{"formula": "BiY2O", "sg": "P4/nmm", "xc": "r2SCAN+rVV10", "magnetic moment [μB/atom]": 0.00}
{"formula": "GaBr", "sg": "Cmcm", "xc": "optB86b-vdW", "magnetic moment [μB/atom]": 0.00}
{"formula": "Hg8Zn7SnO16", "sg": "C2/m", "xc": "r2SCANh", "magnetic moment [μB/atom]": 0.00}
{"formula": "alpha-Ta2C", "sg": "P-3m1", "xc": "rev-vdW-DF2", "magnetic moment [μB/atom]": 0.00}
{"formula": "W2Ba2N5", "sg": "C2/m", "xc": "HSE06+D3", "magnetic moment [μB/atom]": 0.00}
{"formula": "MoNbO4", "sg": "Cmmm", "xc": "r2SCAN+U", "magnetic moment [μB/atom]": 0.00}
{"formula": "CoCeSb2", "sg": "P4/nmm", "xc": "r2SCAN+rVV10", "remark": "the magnetic order is undecided", "magnetic moment [μB/atom]": 0.12}
{"formula": "1T-TaTe2", "sg": "P-3m1", "xc": "rev-vdW-DF2", "magnetic moment [μB/atom]": 0.00}
{"formula": "Ni2MgGe2", "sg": "Cmcm", "xc": "r²SCAN", "magnetic moment [μB/atom]": 0.00}
{"formula": "V4Sc2O9", "sg": "C2/c", "xc": "r2SCAN+U", "magnetic moment [μB/atom]": 0.00}
{"formula": "Al2S3", "sg": "R-3m", "xc": "r2SCAN+D4", "magnetic moment [μB/atom]": 0.00}
{"formula": "Cu5YSi3", "sg": "Cmcm", "xc": "r²SCAN", "magnetic moment [μB/atom]": 0.00}
{"formula": "Cu2Al2TeS3", "sg": "C2", "xc": "HSE06", "magnetic moment [μB/atom]": 0.00}
{"formula": "AgTaP2O6(P2O7)", "sg": "P212121", "xc": "r²SCAN", "magnetic moment [μB/atom]": 0.00}
{"formula": "BaSrZr2O6", "sg": "Imm2", "xc": "r²SCAN", "magnetic moment [μB/atom]": 0.00}
{"formula": "Al2Ba2Li15", "sg": "R-3m", "xc": "r2SCAN+rVV10", "magnetic moment [μB/atom]": 0.00}
{"formula": "Al13La16", "sg": "P-62m", "xc": "r²SCAN", "remark": "the magnetic order is undecided", "magnetic moment [μB/atom]": 0.01}
{"formula": "ZnNi8Si2", "sg": "Immm", "xc": "r²SCAN", "magnetic moment [μB/atom]": 0.00}
{"formula": "Ba3BO3P", "sg": "P63/mmc", "xc": "r²SCAN", "magnetic moment [μB/atom]": 0.00}
{"formula": "Zn2MgO3", "sg": "Cmc21", "xc": "HSEsol", "magnetic moment [μB/atom]": 0.00}
{"formula": "LiSnN", "sg": "P63mc", "xc": "r2SCAN+rVV10", "magnetic moment [μB/atom]": 0.00}
{"formula": "In3ZnAsSe4", "sg": "P1", "xc": "r2SCAN+rVV10", "magnetic moment [μB/atom]": 0.00}
{"formula": "CaAl(HPO4)(PO4)·2H2O", "sg": "P21", "xc": "r2SCAN+rVV10", "magnetic moment [μB/atom]": 0.00}
{"formula": "Zn7BeFe4P8O32", "sg": "P1", "xc": "r2SCAN+U", "remark": "the magnetic order is undecided", "magnetic moment [μB/atom]": 0.31}
{"formula": "Ga2Al2GeO8", "sg": "C2/m", "xc": "r²SCAN", "magnetic moment [μB/atom]": 0.00}
{"formula": "Fe7AlP8O32", "sg": "P1", "xc": "r2SCAN+U", "remark": "the magnetic order is undecided", "magnetic moment [μB/atom]": 0.10}
{"formula": "InGeSe3", "sg": "R-3", "xc": "r2SCAN+rVV10", "magnetic moment [μB/atom]": 0.00}
{"formula": "Rh3HfB", "sg": "Pm-3m", "xc": "r²SCAN", "magnetic moment [μB/atom]": 0.00}
{"formula": "BiTi", "sg": "P4/nmm", "xc": "r2SCAN+rVV10", "magnetic moment [μB/atom]": 0.00}
{"formula": "NbAcO4", "sg": "I41/a", "xc": "HSE06", "magnetic moment [μB/atom]": 0.00}
{"formula": "NaLuS2O8", "sg": "I-4", "xc": "r²SCAN", "magnetic moment [μB/atom]": 0.00}
{"formula": "Ti2Zr2C3", "sg": "C2/m", "xc": "r²SCAN", "magnetic moment [μB/atom]": 0.00}